Computed values

Formula & Space group & Case & measured & Method & Remark & Result \\
\hline
WZ AlAs & - & germanium incorporated on the aluminum sublattice, 1 of 18 replaced & - & r2SCAN meta-GGA & - & cell length a 4.016 Å; c lattice constant 6.585 Å; average distance from the dopant site to its 4 nearest neighbors 2.529 Å; relative change in volume per atom 0.534 % \\
TiGeSi & F222 & - & - & r2SCAN meta-GGA & - & cell length a 4.897 Å; lattice parameter b 8.431 Å; c lattice constant 8.653 Å \\
TiCoGa5 & P4/mmm & - & - & DFT (PBE) & - & cell length a 4.086 Å; c lattice constant 6.523 Å \\
PSi & - & selenium incorporated on the phosphorus sublattice (site 3 of 3) in a sheet, 1 of 18 replaced & - & DFT (PBE) & - & cell length a 3.585 Å; lattice parameter b 20.41 Å; thickness between the outermost atoms 4.759 Å; average distance from the dopant site to its 3 nearest neighbors 2.418 Å; relative change in area per atom 0.724 % \\
ordered Sc$_{0.875}$In$_{0.125}$N & C2/m & carbon incorporated on the nitrogen sublattice (site 1 of 3), dopant: C, 6.25% & - & DFT (PBE) & - & cell length a 11.14 Å; lattice parameter b 6.419 Å; c lattice constant 5.584 Å; average distance from the dopant site to its 6 nearest neighbors 2.284 Å; relative change in volume per atom 0.725 % \\
cubic O$_{3}$SrTi & Pm$\bar{3}$m & fluorine incorporated on the oxygen sublattice, 1 of 24 replaced & - & DFT (PBE) & - & cell length a 3.941 Å; average distance from the dopant site to its 2 nearest neighbors 2.087 Å; relative change in volume per atom 0.593 % \\
Cl$_{6}$Cs$_{2}$Re & Fm$\bar{3}$m & gallium incorporated on the rhenium sublattice, 1 of 4 replaced & - & r2SCAN meta-GGA & - & cell length a 10.33 Å; average distance from the dopant site to its 6 nearest neighbors 2.394 Å; relative change in volume per atom -0.515 % \\
LaHg & P4/mmm & Cd substituting for Hg, under +3% of biaxial strain in the (001) plane, 25% Cd & - & DFT (PBEsol) & - & cell length a 3.957 Å; c lattice constant 3.667 Å; average distance from the dopant site to its 14 nearest neighbors 3.566 Å; relative change in volume per atom 0.296 % \\
In3GaS6 & R3 & - & - & DFT (PBEsol) & - & cell length a 6.460 Å; c lattice constant 17.33 Å \\
ordered AlP$_{0.75}$As$_{0.25}$ & Pm & germanium incorporated on the aluminum sublattice (site 5 of 8), dopant: Ge, 12.5% & - & DFT (PBEsol) & - & cell length a 9.548 Å; lattice parameter b 3.917 Å; c lattice constant 9.572 Å; average distance from the dopant site to its 4 nearest neighbors 2.413 Å; relative change in volume per atom 0.038 % \\
galena (PbS) & - & gold incorporated on the lead sublattice, dopant: Au, 12.5% & - & DFT (PBE) & - & cell length a 6.008 Å; average distance from the dopant site to its 6 nearest neighbors 2.950 Å; relative change in volume per atom -0.016 % \\
GaLaSb$_{2}$ & C222$_{1}$ & - & - & DFT (PBEsol) & - & cell length a 4.329 Å; lattice parameter b 22.70 Å; c lattice constant 4.364 Å; theoretical density 7.001 g/cc; mean nearest-neighbour distance 2.909 Å; minimum atomic pair distance r$_{min}$ 2.552 Å \\
As$_{3}$Br$_{3}$Sb$_{4}$ & P$\bar{1}$ & chlorine incorporated on the bromine sublattice (next to 6 Sb), 1 of 9 replaced & - & PBE+D3(BJ) & - & cell length a 4.032 Å; lattice parameter b 7.267 Å; c lattice constant 9.674 Å; average distance from the dopant site to its 6 nearest neighbors 3.159 Å; relative change in volume per atom -0.495 % \\
scheelite GeHfO$_{4}$ & - & - & a = 4.85, c = 10.5 Å (scheelite) & DFT (PBEsol) & - & cell length a 4.843 Å; c lattice constant 10.44 Å; theoretical density 8.551 g/cc; mean nearest-neighbour distance 1.836 Å; minimum atomic pair distance r$_{min}$ 1.780 Å \\
ordered Hf$_{0.5}$Zr$_{0.5}$O$_{2}$ & P2$_{1}$/m & - & - & DFT (PBEsol) & - & cell length a 6.267 Å; lattice parameter b 3.571 Å; c lattice constant 6.269 Å; theoretical density 8.440 g/cc; mean nearest-neighbour distance 2.065 Å; angle β between the conventional lattice vectors a and c 110.6 deg \\
TaW3Si8 & Cmmm & - & - & DFT (PBEsol) & - & cell length a 4.553 Å; lattice parameter b 7.895 Å; c lattice constant 9.095 Å \\
CdS & R3m & nitrogen incorporated on the sulfur sublattice (site 3 of 7), dopant: N, 14.3% & - & DFT (PBE) & - & cell length a 4.118 Å; c lattice constant 70.97 Å; average distance from the dopant site to its 4 nearest neighbors 2.374 Å; relative change in volume per atom -5.064 % \\
Al3AsSb2 & Imm2 & - & - & DFT-LDA & - & cell length a 4.223 Å; lattice parameter b 12.66 Å; c lattice constant 5.956 Å \\
B2 ClCs & - & barium incorporated on the cesium sublattice, dopant: Ba, 12.5% & - & DFT (PBE) & - & cell length a 4.149 Å; average distance from the dopant site to its 8 nearest neighbors 3.466 Å; relative change in volume per atom -3.721 % \\
ilmenite-type LiNbO$_{3}$ & R$\bar{3}$ & zinc incorporated on the lithium sublattice, 1 of 8 replaced & - & DFT (PBEsol) & - & cell length a 5.193 Å; c lattice constant 14.12 Å; average distance from the dopant site to its 6 nearest neighbors 2.141 Å; relative change in volume per atom -0.312 % \\
GaSc5N6 & P-6m2 & - & - & r2SCAN meta-GGA & - & cell length a 3.682 Å; c lattice constant 13.40 Å \\
Cl$_{2}$INa$_{3}$ & P$\bar{3}$m1 & ε$_{biaxial}$ = +2.4%, strain plane (0001) in the ordered-cell basis & - & DFT (PBE) & - & cell length a 4.328 Å; c lattice constant 10.14 Å \\
MoW$_{5}$ & Cmmm & tantalum incorporated on the tungsten sublattice (site 2 of 3), dopant: Ta, 5% & - & DFT (PBE) & - & cell length a 3.184 Å; lattice parameter b 4.505 Å; c lattice constant 13.53 Å; average distance from the dopant site to its 8 nearest neighbors 2.772 Å; relative change in volume per atom 0.418 % \\
ordered GeSe$_{0.75}$Te$_{0.25}$ & - & lithium incorporated on the germanium sublattice (next to 2 Se and 1 Te) in a sheet, 1 of 16 replaced & - & DFT (PBEsol) & doubtful: the k-mesh, or the interpolation on it, may be too coarse & cell length a 7.936 Å; lattice parameter b 8.162 Å; thickness between the outermost atoms 3.172 Å \\